SevenNet-0 (machine-learned potential) predicts that LiHS (Ama2, No. 40) has a relative total energy (Pcca phase taken as zero) of -2.250 meV per atom.